Calculations on NiW3Nb2 in #5 (8 GPa) with HSE12s yield a calculated electronic band gap of 0.00 eV.
Calculations on MgRbAs in #129 (constrained to the RbMgSb lattice) with rSCAN yield an electron effective mass m* of 0.14 mₑ.
With r2SCAN meta-GGA, we obtain for TaYO4 in #115 (5 GPa) (remark: without LO-TO splitting) a highest phonon wavenumber at q = 0 (without LO–TO splitting) of 696 cm⁻¹. When TaYO4 (M fergusonite (monoclinic)) at ambient pressure is measured, the highest zone-centre phonon is 825 cm⁻¹ (Raman-active modes only, Raman spectroscopy).
Calculations on C2H3AuClN in P21/m (at 0.5 GPa) with HSE06+D3(BJ) (remark: without LO-TO splitting) yield a highest phonon wavenumber at q = 0 (without LO–TO splitting) of 3152 cm⁻¹.
With rSCAN, we obtain for RuCrNb2 in #225 an average volume per atom of 15.3 Å3/atom.
With DFT (PBEsol), we obtain for Mg3SrGe8O20 in #6 a 50th-percentile optical transition energy of 9.875 eV.
With r2SCAN meta-GGA, we obtain for InAg6Ge in #69 a density of electronic states g(E) within roughly 0.2 eV on either side of the Fermi level of 0.289 states/eV per atom.
Calculations on As2Te5 in #12 ((100) biaxial strain, ε = +2%) with rev-vdW-DF2 yield a density of electronic states g(E) within roughly 0.2 eV on either side of the Fermi level of 0.207 states/eV per atom, a strain energy of 6.309 meV per atom and an average in-plane normal stress (+ tensile, − compressive) of 1.583 GPa.
With r2SCAN meta-GGA, we obtain for Ag5SbO4Se in #129 (constrained to the Ag5PO4Se lattice) an avg. NN distance rNN of 2.132 angstrom and a mean distance d_avg of the 4 nearest atoms from the Sb site of 1.876 angstrom.
With r2SCAN meta-GGA, we obtain for Co4Pt3Fe4Mn in #47 a net spin moment of 2.03 μB/atom.
With WC, we obtain for ZnPt6Fe in #123 (remark: doubtful: it includes the strain energy of another functional's geometry) an E_f of -0.26 eV atom⁻¹.
With HSE06 hybrid DFT, we obtain for SrMnSb in P4/nmm (at 4.5 GPa) a calculated electronic band gap of 0.00 eV.
Calculations on Au2FeMn5N2 in #139 with DFT (PBEsol) yield a density of electronic states g(E) within roughly 0.2 eV on either side of the Fermi level of 0.865 states/eV per atom, a spin polarisation in the vicinity of the Fermi level of -13.83 % and a largest atomic spin magnetic moment of 3.079 μB.
Calculations on Ni3In2Bi in P63/mmc with r2SCAN meta-GGA yield an average volume per atom of 17.9 Å3/atom.
With HSE06 hybrid DFT, we obtain for MnZnO2F2 in #65 (remark: doubtful: it includes the strain energy of another functional's geometry) an E_f of -1.73 eV atom⁻¹.
With DFT (PBEsol), we obtain for ordered Hf0.5Ti0.5Si2 in #22 ((001) biaxial strain, ε = -2.4%) a density of electronic states g(E) within roughly 0.2 eV on either side of the Fermi level of 0.340 states/eV per atom and an average in-plane normal stress (+ tensile, − compressive) of -9.647 GPa.